Calculated properties

CaRuGe (space group P4/nmm) | HSE06 hybrid DFT | theoretical electronic band gap 0.00 eV